Computed values

Calculations on Co at the Σ = 9 (221)[1-10] symmetric tilt grain boundary in fcc Rh (substitutional at Rh site, 1.15 solute atoms/nm²) with DFT (PBEsol) yield a magnetic moment of the Co solute of 1.54 μB.

Calculations on the reaction Ru(cyclo[C(CH2CH2)CHCHCHCH])(EtCp)* → Ru(EtCp)* + cyclo[C(CH2CH2)CHCHCHCH]* on Al/Ru-terminated RuAl(110) with RPBE//rev-vdW-DF2 (remark: this method puts whole depositions too far uphill; an adsorbate's ring lies on the surface, and has nearly left its metal) yield a surface reaction energy ΔE, each adsorbate in its own cell of -0.80 eV.

Calculations on a CuInP2S6-type monolayer of CuGaP2Se6 (relaxed from a polar start, dipole pointing up) with r²SCAN+rVV10 (remark: not checked against measurements; another form is lower than the polar one) yield a d<sub>min</sub>(Ga–Se) for Ga with CN = 6 of 2.54 Å, a longest Ga–Se contact around Ga in 6-fold coordination of 2.73 Å and a Cu–Se distance, CN(Cu) = 3 of 2.33 Å.

With PBEsol on r²SCAN geometries, we obtain for an extra Pt atom in organosilicate glass (SiCOH) with CH2 as a quarter of its bridges (charge 0, mean over cells) (remark: not checked against measurements; the glass is a bond-switching model; a lower path may be missing) a migration barrier over 10 Å from the lowest-energy site of 1.95 eV.

With hybrid DFT (HSE06), we obtain for Pca2₁ Hf<sub>0.5</sub>Zr<sub>0.5</sub>O<sub>2</sub> with 6.25% Al on cation sites and 3.12% F on anion sites (at zero stress, single quasirandom Hf<sub>15</sub>Zr<sub>15</sub>Al<sub>2</sub>O<sub>62</sub>F<sub>2</sub> supercell without domain walls, tensor axes: 1 long axis, 3 along P (P = 0 in fluorite)) (remark: not checked against measurements) an elastic tensor component C<sub>11</sub> of 298 GPa, an elastic tensor component C<sub>22</sub> of 395 GPa, an elastic tensor component C<sub>33</sub> of 393 GPa, an elastic tensor component C<sub>23</sub> of 131 GPa, an elastic tensor component C<sub>13</sub> of 81 GPa and an elastic tensor component C<sub>12</sub> of 116 GPa.

Calculations on the Ba-W pair (Ba<sub>Hf</sub>–W<sub>Hf</sub>) in m-hafnium oxide (charge -2, spin 1, about C1 symmetry, nucleus: O with 2 Hf at 2.05 to 2.07 Å and 1 W at 2.08 Å, 2.08 Å from the atom with the most spin) with r²SCAN on HSE06 geometries yield a C<sub>Q</sub>(¹⁷O) of -3.02 MHz and a Voronoi spin population of the atom of 0.073 electrons.

With hybrid DFT (HSE06), we obtain for a-In-Sn-O (In:Sn = 9:1) containing an H_i defect (153-atom model no. 4, E<sub>F</sub> = E<sub>CBM</sub>, chemical potential from ½H<sub>2</sub>) (remark: a learned potential made the glass; not checked against measurements; includes a lasting rearrangement of the glass) a most-stable-site formation energy (charge -1, OH plus two adjacent trapped electrons) of 0.89 eV.

Calculations on perovskite SrZrO<sub>3</sub> with 1 La and 1 K co-substituted on the Sr site in 8 formula units (lowest-energy ordering sampled, stress-free Pm structure, pseudocubic axes labeled so that a ≤ b ≤ c) with r²SCAN+rVV10 (remark: this method missed its lab check; the cell is polar, so this may be a frozen ferroelectric's response) yield a frequency of the soft mode polarized along a of 118 cm⁻¹, a soft-mode frequency along the b axis of 220 cm⁻¹, a soft-mode frequency (E ∥ c) of 217 cm⁻¹, a fraction of the a-axis ionic permittivity due to the soft mode of 0.17, a proportion of the ionic dielectric response along b arising from the soft phonon of 0.17 and a fractional soft-mode contribution to ε<sub>ion</sub> along c of 0.19.

With TASK, we obtain for O interstitial near the interfaces of HfO<sub>2</sub> on SiO<sub>2</sub> on Si(110) (amorphous SiO<sub>2</sub> side, 0.7 Å from Si/SiO<sub>2</sub> interface 1 at the upper Si(110) face, 0 charge state bonded to 2 Si, -2 state to 2 Si) (remark: one site in one model; its rebonding leaves an atom further out short of a bond; the defect moves or rebonds away from this site; its depth differs with its charge; the same calculation in HSE06 missed its lab check) an effective correlation energy U (negative for negative-U behavior), charge state -1 of -3.07 eV.

With PBEsol on HSE06 geometries, we obtain for the Au interstitial (Au<sub>i</sub>) in 4H-silicon carbide (4H polytype, charge 0, spin 1/2, about C1 symmetry, nucleus: C with 4 Si at 1.79 to 1.90 Å, 1.79 Å from the atom with the most spin) (remark: this charge is never the stable one) an A<sub>iso</sub>(¹³C) of 25.5 MHz, a b(¹³C) (where A∥ = a + 2b) of 4.44 MHz and a Voronoi spin population of the atom of 0.046 electrons.

With harmonic transition-state theory on r²SCAN+rVV10//rev-vdW-DF2, we obtain for the reaction CuCl* → Cu* + Cl* on Al-terminated θ-CuAl2(001) precovered with 19.2 H per nm² (surface cell area 1.46 nm²) (remark: the same calculation in rev-vdW-DF2 missed its lab check on clean surfaces' barriers; the barrier may be too high, as the path starts above the reactants' lowest state; the saddle has no imaginary mode on a rigid slab; the surface itself rearranges; the layer rearranges into a higher form than its reference, and a lower one may exist; the saddle is mainly another motion than the bond's breaking) a log10 k<sub>f</sub>(200 °C) in s⁻¹ of 3.2, a log10 k<sub>f</sub>(300 °C) in s⁻¹ of 4.8, a log10 k<sub>f</sub>(400 °C) in s⁻¹ of 5.9 and a log10 of the unblocked reaction probability per gas-surface encounter at 300 °C (no blocking by the layer) of 0.0.

With DFT (PBEsol), we obtain for Ti grain-boundary diffusion in the Σ = 11 (332)[1-10] symmetric tilt GB of FCC Al (remark: the same calculation in r2SCAN missed its lab check) an energy of the segregated solute minus that at its most stable site in bulk Al of -0.04 eV.

With PBEsol on rescaled r²SCAN geometries, we obtain for a freestanding nanowire (growth direction [100], diameter 0.82 nm) of cubic platinum dialuminide (Fm-3m) (modeled as a periodic Al<sub>12</sub>Pt<sub>6</sub> cell of 18 atoms) (remark: not checked against measurements) a per-atom excess energy E<sub>exc</sub> vs. bulk (0 K) of 0.909 eV atom⁻¹ and an energy relative to bulk, normalised to the nominal surface area (T = 0 K) of 1.74 J m⁻².

With CCSD(T)//ωB97X-D3(BJ), we obtain for the gas-phase oxidative addition of CH<sub>4</sub> to Ir(CH<sub>2</sub>CHCH<sub>2</sub>)(CO)<sub>2</sub> to form IrH(CH<sub>2</sub>CHCH<sub>2</sub>)(CH<sub>3</sub>)(CO)<sub>2</sub> (remark: the same calculation in ωB97M-V missed its lab check on activation energies; its basis overbinds saddles with such heavy atoms, so the barrier is probably too low) an activation enthalpy at 298 K relative to the separated reactants on the singlet surface of 126.3 kJ mol⁻¹.

Calculations on antipolar orthorhombic (Pbca) Hf0.5Zr0.5O2 with La on 3.12% of the cation sites and P on 3.12% of the cation sites (stress-free, one quasi-random Hf15Zr15LaPO64 cell) with HSE06 on r²SCAN+rVV10 geometries (remark: not checked against measurements) yield a HOMO offset relative to the polar orthorhombic Pca2_1 phase, with levels aligned at the anions of 0.07 eV and an E<sub>CBM</sub> − E<sub>CBM</sub>(polar Pca21 phase), aligned at the anions of -0.05 eV.

With LDA on r²SCAN+rVV10 geometries, we obtain for a shorted capacitor of tetragonal (P4mm) BaTiO3 (001) on SrO-ended SrRuO3(001) and under SrO-ended SrMoO3(001) (17 cation planes thick, ending in TiO2, cubic perovskite SrRuO3 and cubic perovskite SrMoO3 strained to fit the film, abrupt single-domain model, polarized away from the top interface, reached by spontaneous reversal from the opposite polarity) (remark: the same calculation in HSE06 missed its lab check; sensitive to the k-mesh; sensitive to spin; a band edge is near the Fermi level in r2SCAN+rVV10, so carriers may spill into the film) an electron Schottky barrier height with polarization pointing away from the interface of 0.24 eV, a conduction-band offset from the electrode Fermi level (P toward the interface) of -0.02 eV, a hole Schottky barrier height with polarization pointing away from the interface of 1.54 eV and a p-type Schottky barrier with polarisation pointing towards the interface of 1.79 eV.

Calculations on an O atom (bonded to 3 Ga and 1 Zn; 2.67 Å from the defect) at an O vacancy with one H 3.9 Å away (charge -1; as H on metal; the missing O was bonded to 1 Ga and 3 Zn; the metals nearest to the vacant site are Ga at 1.6 Å, Zn at 1.6 Å, Ga at 2.0 Å, Ga at 3.2 Å and Ga at 3.3 Å) in In-Ga-Zn oxide (amorphous, 1:3:2 metal atomic ratio) with HSE06 on r²SCAN geometries (remark: such values missed their lab check; a learned potential made the glass; it may ionize in a larger cell; metals trap two of the electrons, and in HSE06 such forms are almost never as stable as charge +1) yield a ¹⁷O QCC (C_Q) of -2.35 MHz.

With ωB97X-D3(BJ), we obtain for the vapor-phase ligand metathesis of RhCl₃ with GeH₄ giving RhHCl₂ and GeH₃Cl (remark: a ground state's spin is unsure) a triplet-path activation entropy from the free reactants (298 K, 1 bar) of -130.7 J/(mol K) and a zero-point correction to the triplet barrier height measured from the separated reactants of 5.5 kJ mol⁻¹.

Calculations on a V_N–O pair near the Si<sub>3</sub>N<sub>4</sub>/Al<sub>0.25</sub>Ga<sub>0.75</sub>N heterointerface on the polar faces (1.2 Å into the a-Si<sub>3</sub>N<sub>4</sub> layer from interface 1 with the (0001) metal face of Al<sub>0.25</sub>Ga<sub>0.75</sub>N) with hybrid DFT (HSE06) (remark: one site in one model; shallow levels aren't counted) yield a charge state stable throughout the band gap of Al<sub>0.25</sub>Ga<sub>0.75</sub>N of 1 e.

Calculations on an ordered monolayer of the carboxylic acid C8H8O2 (R-COOH → RCOO* + ½ H2, R = benzyl) on clean Mo(110) single-crystal surface with r²SCAN+rVV10 on rev-vdW-DF2 geometries (remark: not checked against measurements; a small difference, which magnifies errors; at one density or more, a carboxylate has bent over, and binds through its carbon too) yield a reaction energy per additional molecule as coverage goes from 3.58 to 4.09 nm⁻² (negative if favourable) of -2.3 eV and a reaction energy per additional molecule as coverage goes from 4.09 to 4.77 nm⁻² (negative if favourable) of -2.8 eV.

With hybrid DFT (HSE06), we obtain for an O atom (bonded to 1 N at 1.37 Å and 2 Ga at 2.00 to 2.03 Å; bonded to the added N; 2.6 Å into the amorphous InGaZnO4 from the interface) at an O vacancy with 2 N in place of 2 O beside it (charge +5; spin moment 1 μB; 1.4 Å into the amorphous InGaZnO4 from the interface) in a stack of SiO<sub>2</sub> on InGaZnO<sub>4</sub> (both amorphous) (remark: one small model of the interface; includes a wider rearrangement of the stack; an unsure alignment; atoms move off their sites; the defect has rebonded away from its first site) a ground-state intrinsic atomic orbital (IAO) charge on the oxygen atom of -0.44 e.

With PBEsol on HSE06 geometries, we obtain for interstitial O (charge -2; 5.8 Å into the amorphous HfO2 from the interface; nearest its centre are O at 0.0 Å, Hf at 2.0 Å and Hf at 2.0 Å) in a stack of HfO<sub>2</sub> on InGaZnO<sub>4</sub> (both amorphous) (remark: atoms' shifts narrowly missed their lab check; one small model of the interface; includes a wider rearrangement of the stack; atoms move off their sites) a defect-induced initial-state Hf 4f binding-energy shift for one atom 2.0 Å from the defect center (lower-valued of 2 site types at that distance) of -0.45 eV, an initial-state Hf 4f core-electron binding energy shift (ΔCEBE) induced by the defect on one atom lying 2.0 Å from its centre, the higher in value of 2 classes at that radius of -0.31 eV, an initial-state shift in the 4f binding energy of one hafnium atom caused by the defect centered 2.3 Å away of -0.27 eV, an initial-state ΔBE(O 1s) due to the defect (single atom, 3rd highest ΔBE of 3 site types 2.5 Å from defect center) of -0.43 eV, a change in O 1s binding energy on introducing the defect (initial-state model, single-atom value, 2nd highest among 3 kinds of site 2.5 Å from the defect centre) of -0.33 eV and a defect-induced initial-state O 1s binding-energy shift for one atom 2.5 Å from the defect center (highest value among 3 site types at that distance) of 0.06 eV.

With r²SCAN ΔSCF, we obtain for an O atom (bonded to 1 Mg at 1.92 Å, 1 Hf at 1.95 Å and 1 Ti at 1.96 Å; bonded to the added Mg; 2.0 Å into the monoclinic HfO2(010) from the electrode's outer plane) at Mg on Hf's site (3.2 Å into the monoclinic HfO2(010) from the electrode's outer plane) in a stack of TiN(001)/HfO<sub>2</sub>(010)/TiN(001) heterostructure with HfO<sub>2</sub> in the monoclinic phase (remark: atoms' shifts narrowly missed their lab check; one small model of the interface; the stack has a lower, rebuilt form) a XPS binding-energy shift of O 1s from the same atom's defect-free value of -0.78 eV.

With r²SCAN+rVV10, we obtain for Sb 6-atom cluster supported on TiN(111) with a complete F layer occupying the next layer of N sites (minimum-energy configuration found, non-reacted with the surface) (remark: this method missed its lab check; rests on an intact structure that is metastable against reacting with the surface; an idealized termination) an energy per atom to break the cluster up completely into isolated adatoms on the surface of 2.18 eV and a binding energy of one atom to the rest of the adsorbed cluster, relative to an isolated adatom (positive if bound) of 2.66 eV.